| crystal | system | method | remark | result |
|---|---|---|---|---|
| m-HfO2 | W-for-Hf substitution next to a Lu-for-Hf substitution (W_{Hf}–Lu_{Hf}), charge -1, spin 1, about C1 symmetry, nucleus: Hf with 7 O at 2.04 to 2.24 Å, 3.4 Å from the atom with the most spin | PBEsol on HSE06 geometries | hardly checked against measurements for such a metal; the isotropic part lacks core polarization | ¹⁷⁷Hf Fermi contact hyperfine interaction 6.52 MHz; ¹⁷⁷Hf dipolar HFC A_dip (A∥ = A_iso + 2A_dip) 0.17 MHz |
| gaseous V(NtBu)Cl3 | name: (tert-butylimido)trichlorovanadium | ωB97X-D3(BJ) | - | zero-point energy EZP 3.597 eV |